solid Ni(C9H21Si2)2 (C9H21Si2 has SMILES C[Si](C)(C)C=C[CH-][Si](C)(C)C), molecular crystal, space group P-1 / rev-vdW-DF2 (remark: this method missed its lab check on differences between like compounds; probably too high, as the crystal has no thermal expansion or disorder) / entropy change from crystal to vapour at 298 K and a pressure of 1 bar 235 J/(mol K)
solid Ti(C5H4tBu)2Cl2, molecular crystal, P212121, Z = 4 (primitive cell) / rev-vdW-DF2 (remark: this method missed its lab check on differences between like compounds; probably too high, as the crystal has no thermal expansion or disorder) / entropy change from crystal to vapour at 298 K and a pressure of 1 bar 220 J/(mol K)
Ga(iPr-guan)3 (solid), molecular crystal, P-1 symmetry, primitive-cell Z = 2, hypothetical structure with the In analogue as template / rev-vdW-DF2 (remark: this method missed its lab check on differences between like compounds; probably too high, as the crystal has no thermal expansion or disorder) / entropy change from crystal to vapour at 298 K and a pressure of 1 bar 240 J/(mol K)
solid Na(C10H20O5)(hfac) (C10H20O5 has SMILES C1COCCOCCOCCOCCO1), molecular crystal, space group P-1, 2 formula units per primitive cell, an ordered model of a disordered crystal / rev-vdW-DF2 (remark: this method missed its lab check on differences between like compounds; probably too high, as the crystal has no thermal expansion or disorder) / entropy change from crystal to vapour at 298 K and a pressure of 1 bar 269 J/(mol K)
sublimation 1/2 Al2(C11H23NO3)2(Me)2(s) → AlC12H26NO3(g) (C11H23NO3 has SMILES COCCN(CC(C)(C)[O-])CC(C)(C)[O-]), P-1 molecular crystal with 1 formula unit in the primitive unit cell / rev-vdW-DF2 (remark: this method missed its lab check on differences between like compounds; probably too high, as the crystal has no thermal expansion or disorder) / entropy change from crystal to vapour at 298 K and a pressure of 1 bar 262 J/(mol K)
sublimation 1/2 Zr2(C6H15NSi)2(NMe2)4(s) → ZrC10H27N3Si(g) (C6H15NSi has SMILES CC[Si]([N-2])(CC)CC), molecular crystal, P21/c symmetry, primitive-cell Z = 2, hypothetical structure with the Ti analogue as template / rev-vdW-DF2 (remark: this method missed its lab check on differences between like compounds; probably too high, as the crystal has no thermal expansion or disorder) / entropy change from crystal to vapour at 298 K and a pressure of 1 bar 258 J/(mol K)